Calculated properties

* PbSc2I2 [R-3m]: r²SCAN+rVV10 net magnetization 0.00 μ_B/atom
* Pd<sub>3</sub>PrCa<sub>2</sub> [Cmmm]: r²SCAN+rVV10 enthalpy of formation -0.69 eV atom⁻¹
* CoSrGe<sub>2</sub>O<sub>6</sub> [C2/c]: DFT-HSE06 average volume per atom 12.7 Å3/atom
* In<sub>2</sub>Mg<sub>2</sub>Te<sub>5</sub> [C2]: r²SCAN+rVV10 shear modulus μ 13 GPa, modulus of elasticity 34 GPa
* Al<sub>4</sub>GaSb<sub>5</sub> [R3m]: r²SCAN+rVV10 bulk modulus B<sub>0</sub> 57 GPa
* SrIn2O4 [Pnma], V on Sr's site: the study of a defect in HSE06 (with r²SCAN's lattice and size correction) donor level below the CBM (HSE06) 0.57 eV, HSE06 depth of the defect's deepest level from the nearer band edge 1.60 eV
* Cu2ZnSiTeSe3 [Cm]: r²SCAN+rVV10 calculated density 5.49 g/cm^3, energy relative to competing phases 28 meV atom⁻¹, E<sub>coh</sub> 3.56 eV atom⁻¹
* rocksalt magnesium sulphide, V<sub>Mg</sub><sup>×</sup>, Mg-rich: DFT-r2SCAN E<sub>f</sub> 5.99 eV
* ZnCa<sub>2</sub>AsN [P2<sub>1</sub>/m]: r²SCAN+rVV10 bulk modulus B<sub>0</sub> 67 GPa
* SnZn<sub>2</sub>Zr [P4/mmm], (111) slab: DFT-r2SCAN work function φ 4.35 eV
* ZnYAsO [P4/nmm]: a search for surface states (r²SCAN) theoretical band gap narrowing due to unoccupied surface states 0.00 eV, theoretical extent of occupied surface states into the band gap 0.37 eV, theoretical part of the energy gap E<sub>g</sub> taken up by surface states 0.37 eV
* BaAs<sub>2</sub>S<sub>4</sub> [Cc]: HSEsol theoretical direct gap E<sub>g</sub>^dir 2.86 eV, theoretical band gap including spin-orbit coupling 2.74 eV, calculated density 3.73 g/cm^3, energy relative to competing phases 49 meV atom⁻¹